Simulation summary

Q: What does HSE06 give for BaMg2O3 in Immm?
A: The computed E_gap is 4.73 eV.

Q: What does HISS give for hexagonal Zr2InN in P63/mmc (+1.6% biaxial strain parallel to (0001), zero out-of-plane strain)?
A: The N(E) within ~0.2 eV of E_F is 0.349 states/eV per atom, the strain energy is 9.749 meV per atom and the mean in-plane stress (negative in compression) is 5.526 GPa.

Task: estimate the PBEsol result for monoclinic MnPdNi in C2/m (at 2.5 GPa).
Answer: N(E) within ~0.2 eV of E_F 0.949 states/eV per atom, degree of spin polarisation around E_F 3.51 % and maximum site-projected spin moment 3.448 μB

Task: estimate the BLYP result for rhombohedral MnCoF6 in R-3 (remark: not the ground state).
Answer: net magnetization 0.75 μB per atom

Q: What does PET-OMat-S (machine-learned potential) give for orthorhombic NpPt in Cmcm (biaxial ε_∥ = +1%, (001) plane)?
A: The strain energy is 0.842 meV per atom and the mean in-plane stress (negative in compression) is 0.545 GPa.

Q: What does BLYP give for CaPb2Te3 in Immm?
A: The computed E_g (direct) is 1.491 eV.

Q: What does PET-OMAD-S+D3(BJ) (machine-learned potential) give for orthorhombic InAlSe3 in Cmc21 (biaxial ε_∥ = +3%, (010) plane)?
A: The average volume per atom is 24.9 Å^3/atom.

Task: estimate the LDA result for tetragonal CsCdCl2Br in P4/mmm.
Answer: C33 75.18 GPa, C44 11.88 GPa, polycrystalline Poisson's ratio ν (Hill average) 0.315, longitudinal acoustic velocity (polycrystalline average) 3.711 km s⁻¹, v_t (polycrystal) 1.931 km s⁻¹ and θ_D from elastic constants 211.4 K